Calculated properties

crystal & system & theory & remark & result \\
\hline
coherent, periodic multilayer of rock-salt-type MgO and ZnO with layers parallel to (111) & 3 and 1 cation planes in turn, stress-free, space group R-3m & GGA-PBEsol & not checked against measurements & lowest optical phonon frequency at q = 0 (32-atom cell, no non-analytic correction) 123 cm⁻¹; ω_max(Γ) (optical modes, 32-atom cell, no LO-TO splitting) 648 cm⁻¹ \\
gas-phase silylation Cu(dmap)2 + SiHCl3 → Cu(SiCl3)(dmap) + Hdmap & Hdmap: 1-dimethylamino-2-propanol, dmap: 1-dimethylamino-2-propoxide & PBE0-D3(BJ)//ωB97X-D3(BJ) & not checked against measurements & transition-state enthalpy at 298 K relative to the separated reactants, doublet path, step 2 of 2 10.9 kJ/mol \\
SiH3SiHSiH3 adsorbed on Ru/Si-terminated CsCl-type RuSi(110) precovered with 7.2 Cl per nm² & 0.97 nm² cell & r²SCAN+rVV10//rev-vdW-DF2 & the same calculation in rev-vdW-DF2 missed its lab check on clean surfaces; the surface itself rearranges; the layer rearranges into a higher form than its reference, and a lower one may exist; an adsorbate has partly split; an adsorbed state may be short-lived & ΔE_form (ref. SiH4(g) and H2(g)) -1.70 eV \\
clean GaN(10-10) surface & ordered monolayer of the carboxylic acid C12H24O2 (R-COOH → RCOO* + H*, R = undecyl, H* on a surface anion), 3.04 molecules per nm², 1 per cell & rev-vdW-DF2 & this kind of calculation missed its lab check; such changes were mostly too negative & ΔΦ (vacuum level shift, no band bending) -1.16 eV \\
polar orthorhombic (Pca21) Hf0.5Zr0.5O2 with Mg on 6.25% of the cation sites and compensating vacancies on 3.12% of the O sites & (001) film at 0% biaxial strain, one quasi-random Hf15Zr15Mg2O62 cell, uniform polarization reversal through the tetragonal structure & GGA-PBEsol & not checked against measurements; the tetragonal structure is distorted & polarization switching barrier 35.6 meV per formula unit; E_reversed − E_initial (dopants fixed in place) 5.6 meV per formula unit; P_s along c (ΔP/2) 46.3 μC/cm2 \\
reaction Ta(CH3)3Cl2* → Ta(CH3)2Cl2* + CH3* on Si-terminated TaSi2(10-12) precovered with 3.9 N(CH3)2 per nm² & 1.53 nm² cell & RPBE//rev-vdW-DF2 & the layer rearranges into a higher form than its reference, and a lower one may exist; getting through the layer probably has a higher barrier; it binds differently on the clean surface & transition-state destabilisation relative to the clean surface, both energies referenced to the gas (positive = less stable) 3.93 eV \\
rutile GeO2 (P42/mnm) with W on 4.17% of the Ge sites (1.5×10²¹ cm⁻³) & periodic array of neutral dopants, at the undoped r2SCAN lattice, site symmetry mmm, no spin-orbit coupling & r²SCAN & not checked against measurements; another form is close in energy, and other methods may prefer it; dopant states pin the Fermi level, so the carrier count is an estimate & change in VBM energy due to doping, with the host atom cores as reference -0.029 eV; retained spectral weight at the valence band maximum (VBM) 99 %; W character of the VBM 0.1 %; energy of the minority-spin valence band edge relative to the majority-spin edge 0.010 eV; ΔE_CBM (doped minus undoped, host cores aligned) 0.174 eV; CBM spectral weight 94 % \\
gaseous TiCl & name: titanium monochloride & binary-encounter-Bethe (BEB) theory on G0W0 levels//ωB97X-D3(BJ) & not checked against measurements & total electron ionization cross section at 8 eV 0.168 Å²; total electron ionization cross section at 10 eV 0.724 Å²; total electron ionization cross section at 12 eV 1.48 Å²; total electron ionization cross section at 15 eV 3.08 Å²; total electron ionization cross section at 20 eV 5.06 Å²; total electron ionization cross section at 30 eV 7.25 Å² \\
HCl adsorbed on Si-terminated PtSi(011) (axes b < a < c) precovered with 6.3 Cl per nm² & 1.58 nm² cell & RPBE//rev-vdW-DF2 & the same calculation in rev-vdW-DF2 missed its lab check on clean surfaces & adsorbate binding energy (negative = attractive) 0.02 eV; adsorption energy difference from the bare surface (positive if weaker) -0.03 eV \\
Ga2O3 (amorphous) & Ga atom (bonded to 5 O; 2.67 Å from the defect) at interstitial H (charge -1; as a hydroxyl; nearest metals Ga at 2.4 Å, Ga at 2.6 Å, Ga at 2.6 Å, Ga at 2.7 Å and Ga at 2.8 Å) & LAK on r²SCAN geometries & such values missed their lab check; a learned potential made the glass; metals trap two of the electrons; includes a lasting rearrangement of the glass & ⁷¹Ga quadrupole coupling constant (C_Q) -24.8 MHz \\
clean NiAl(110) & N atom (bonded to 2 H and C, and to Al of the surface) of intact adsorbed EtNH2, coverage 1.08 per nm² & PBEsol ΔSCF on r²SCAN+rVV10 geometries & its lab check passed, but had no case like this & N 1s BE (vs. E_F, one-point calibration to experiment) 400.23 eV \\
β-phase Si3N4(0001) at coverages of 6.0 NH2 nm⁻² and 6.0 NH nm⁻² & reaction N-InMe2* + N2H4 → N-InMe(NHNH2)* + CH4 (co-reactant's ligand exchange; following N-H* + InMe3 → N-InMe2* + CH4; the grafted In is bonded to one N and two NH2 of the surface), 1.50 nm² cell & HSE06-D3(BJ)//r²SCAN+rVV10 & r2SCAN+rVV10 missed its lab check on barriers; other bonds change too & ΔE‡ relative to the adsorbed reactants 1.52 eV \\